Simulation summary

Task: estimate the HSE06 hybrid DFT result for RuOF2 (C2/c).
Answer: calculated least direct gap 2.27 eV

Q: What does HSE06 hybrid DFT give for NiAs-type MgSe?
A: The calculated least direct gap is 3.46 eV.
Experimentally, MgSe (zincblende, F-43m) has a band gap of 4.0 eV.

Q: What does HSE06 hybrid DFT give for MgCdS2 (Pna21)?
A: The calculated least direct gap is 3.37 eV.

Q: What does HSE06 hybrid DFT give for Ga2Ge2O7 (P2/m)?
A: The calculated least direct gap is 3.83 eV.

Task: estimate the HSE06 hybrid DFT result for ordered Cs0.5K0.5Se (Pmc2_1).
Answer: calculated least direct gap 2.27 eV and calculated band gap with spin-orbit coupling 2.16 eV

Q: What does HSE06 hybrid DFT give for MgSb2S4 (C2/m)?
A: The calculated least direct gap is 2.49 eV and the calculated band gap with spin-orbit coupling is 2.06 eV.

Task: estimate the HSE06 hybrid DFT result for BiLa2LiO6 (P2_1/c).
Answer: calculated least direct gap 4.24 eV, density 7.16 g/cm³ and energy above competing phases 32 meV/atom

Task: estimate the r2SCAN+U result for NiMgSi2O6 (P2_1/c).
Answer: calculated least direct gap 4.72 eV

Task: estimate the HSE06 hybrid DFT result for LiSbB2O6 (R-3).
Answer: calculated least direct gap 6.03 eV, density 4.22 g/cm³ and energy above competing phases 16 meV/atom

Q: What does HSE06 hybrid DFT give for Ba3PO2N2F (C2/c)?
A: The calculated least direct gap is 4.37 eV and the calculated band gap with spin-orbit coupling is 4.23 eV.

Q: What does HSE06 hybrid DFT give for ordered Sn0.7Ge0.3O2 (Cmmm)?
A: The calculated least direct gap is 2.99 eV, the calculated band gap with spin-orbit coupling is 2.99 eV, the density is 6.79 g/cm³ and the energy above competing phases is 29 meV/atom.

Task: estimate the HSE06 hybrid DFT result for AgCuBeSiTe4 (I-4).
Answer: calculated least direct gap 2.08 eV, calculated band gap with spin-orbit coupling 1.64 eV, density 5.61 g/cm³ and energy above competing phases -3 meV/atom

Task: estimate the HSE06 hybrid DFT result for CdMgGeTe4 (I-4).
Answer: calculated least direct gap 1.55 eV and calculated band gap with spin-orbit coupling 1.25 eV

Q: What does HSE06 hybrid DFT give for LaSiCN (Cmce)?
A: The calculated least direct gap is 1.50 eV and the density is 5.74 g/cm³.

Task: estimate the HSE06 hybrid DFT result for V5La4Pb6Sr2S22 (P-1).
Answer: calculated least direct gap 0.79 eV

Task: estimate the HSE06 hybrid DFT result for GdLuScH3O3 (Imm2).
Answer: calculated least direct gap 4.55 eV and calculated band gap with spin-orbit coupling 4.26 eV